Calculated properties

Compound & Method & d$_{min}$(Al–Ni), adsorbate Al to surface Ni [angstrom] & Shortest Al_ads–Al_surf distance [angstrom] & d$_{min}$(Cl–Al), adsorbate Cl to surface Al [angstrom] & d$_{min}$(F–Al), adsorbate F to surface Al [angstrom] & Longest aluminum-chlorine bond length in the adsorbate [angstrom] & Intra-adsorbate Al–F bond length [angstrom] \\
\hline
AlCl2F adsorbed on Al/Ni-terminated NiAl(110) & rev-vdW-DF2 & 2.33 & 2.86 & 2.50 & 1.91 & 2.26 & 1.82 \\